cleavage of the Ge–Si bond by aqueous NH2O⁻ in the GeH3-SiH3 cluster model of SiGe, 3 extra explicit H2O, [etchant] = 1 M, direct route, no adduct | ωB97M-V/SMD//B3LYP-D4 (remark: this method missed its lab check; no saddle was found, so a constrained structure stands in for it) | electronic energy of transition state 1 (Ge–Si → Ge–O exchange) vs. separated reactants: 58.0 kJ mol⁻¹
cleavage of the Ge–O bond by aqueous HF2⁻ in the Ge(OH)-OGeOH cluster model of GeO, explicit solvation by 3 further H2O, 1 mol dm⁻³ etchant, by an associative mechanism | ωB97M-V/SMD//B3LYP-D4 (remark: this method missed its lab check; no saddle was found, so a constrained structure stands in for it) | electronic energy of the first transition structure (Ge–F formation accompanied by H transfer) measured from the reactants at infinite separation: -31.0 kJ mol⁻¹
reaction Si(OH)F2-OH + H2O (Si–O cleavage, aq), +3 explicit H2O, pure H2O, associative | ωB97M-V/SMD//B3LYP-D4 (remark: this method missed its lab check; the vibrations don't confirm a saddle) | electronic energy of TS1 (Si–O bond formation) relative to the isolated reactants: -29.2 kJ mol⁻¹ | ΔEel(separated reactants → TS4, Si–O scission): -28.8 kJ mol⁻¹
aqueous cleavage of the Si-H bond of Si-H at a corner of a ten-atom cage cut from silicon and capped with H, as on a (111) face (a cluster model of silicon) by F⁻ with NH4⁺, 3 additional explicit water molecules, 1 M preassociated etchant, associative pathway | ωB97M-V/SMD//B3LYP-D4 (remark: this method missed its lab check; no saddle was found, so a constrained structure stands in for it) | electronic energy of TS1 (Si–F bond formation) relative to the isolated reactants: -7.8 kJ mol⁻¹
aqueous cleavage of the Hf-O bond of Hf(OH)3-OTi(OH)3 (a cluster model of doped or mixed HfO2) by F⁻, 3 added explicit waters, c(etchant) = 1 mol/L, via initial addition of the new group to the metal | ωB97M-V/SMD//B3LYP-D4 (remark: this method missed its lab check; includes the metal's uptake of water; the metal may hold too few waters; forms with a further bridge, which can be much lower, were left out) | electronic energy of TS1 (Hf–F bond formation) relative to the isolated reactants: -116.0 kJ mol⁻¹ | electronic energy, with respect to the isolated reactants, of the intermediate with the bond unbroken and a new group other than H2O bound to the metal centre: -169.3 kJ mol⁻¹ | TS2 electronic energy (Hf-O bond breaks, vs. free reactants): -112.5 kJ mol⁻¹
cleavage of the Ge–Si bond by aqueous NH2O⁻ in the Ge(SiH3)3-SiH3 cluster model of SiGe, 3 extra explicit H2O, [etchant] = 1 M, direct route, no adduct | ωB97M-V/SMD//B3LYP-D4 (remark: this method missed its lab check; no saddle was found, so a constrained structure stands in for it) | electronic energy of transition state 1 (Ge–Si → Ge–O exchange) vs. separated reactants: 88.1 kJ mol⁻¹